First-principles data

Formula & Case & Theory & Remark & Alloy formation energy referenced to the corresponding Sn$_2$SiGeSe$_8$ and Sn$_2$SiGeS$_8$ sheets [meV/atom] \\
\hline
ordered Sn$_{0.5}$Si$_{0.25}$Ge$_{0.25}$SeS & isolated sheet & LDA & doubtful: it includes the strain energy of another functional's geometry & -1.919 \\